DFT results

At the MS-PBEl level, the (10-10) surface of CaSb (space group P63/mmc) (16.4 Å film) (remark: doubtful) shows a workfunction of 2.80 eV. At the evGW0@PBEsol level, ZnAlGaSe4 (space group Imma, orthorhombic) shows a theoretical electronic band gap of 1.33 eV. At the HISS level, Si on the Mg site (Si_Mg) in Mg2VO4 (space group Fd-3m, cubic) (1 of 8 replaced) shows a net spin magnetisation per cell of 6 μ_B and a max. atomic spin moment ms of 1.590 μ_B. In the lab, undoped MgSiO3 (enstatite, Pbca) shows a band gap of 8.8 eV (300 K, normal-incidence specular reflectance). At the HSE12s level, As on the Si site (As_Si) in MgSiO3 ilmenite (1 of 8 replaced) shows a theoretical max. energy gap near EF of 4.047 eV, a theoretical highest occupied to lowest unoccupied eigenvalue gap of 1.695 eV, a net spin magnetisation per cell of 1 μ_B and a max. atomic spin moment ms of 0.252 μ_B.